DFT results

| Compound | Symmetry | Case | Theory | Result |
|---|---|---|---|---|
| YHSe2 | P2_1/m | nanosheet, 1L nanosheet | vdW-DF2 | theoretical minimum direct band gap 2.267 eV |
| Ti2V4W3 | P-3m1 | (10-10) face, 11.3 Å slab | DFT (r2SCAN) | vacuum work function 3.78 eV |
| HgZnSe2 | Pmn2_1 | neutral Se vacancy (next to 3 Hg and 1 Zn), 32 atoms/cell | hybrid DFT (HSE06) | theoretical largest energy gap near the Fermi level 1.640 eV; theoretical E_gap (HOMO-LUMO) 1.640 eV |
| Fr2NbSeBr5 | I4mm | neutral Br-on-Nb antisite, 36-atom cell, from the pure elements | DFT (r2SCAN) | defect formation enthalpy ΔHf 7.65 eV |